Simulation summary

Calculations on rhombohedral La2NH (R-3m, #166) with r2SCAN yield a total magnetic moment per atom of 0.00 μ_B/atom.